First-principles data

Boltzmann equation in PET-OMat, on a structure that the potential relaxed and DFT didn't predicts that tetragonal Mg4O5V (I4/m, tetragonal) (temperature: 300) has an average phonon broadening relative to mode frequency at 300 K from the BTE with a machine-learning force field of 0.96 %, a relative coherence contribution to the lattice thermal conductivity at 300 K (BTE, machine-learned potential) of 2.74 %, a τ_4ph⁻¹/τ_tot⁻¹ for heat-carrying phonons at T = 300 K (machine-learned potential, Boltzmann equation) of 7.2 % and a phonon mean free path at 50% cumulative lattice thermal conductivity at 300 K (BTE, machine-learning potential) of 41.4 nm.